Calculated properties

hexagonal La2O3 (P-3m1, trigonal), La-site Cu (Cu_La), charge +2, spin 1, about C1 symmetry, nucleus: La with 7 O at 2.34 to 2.81 Å, 2.72 Å from the atom with the most spin, mean of 2 alike / PBEsol on HSE06 geometries (remark: a lower, rearranged state exists; the isotropic part lacks core polarization) / isotropic HFCC for lanthanum-139: -4.56 MHz / ¹³⁹La dipolar hyperfine term A_dip (A∥ = A_iso + 2A_dip): -0.20 MHz